Computed values

| compound | space group | theory | average volume per atom [Å³ per atom] |
|---|---|---|---|
| NbGaAl4 | P6322, No. 182 | r²SCAN | 16.0 |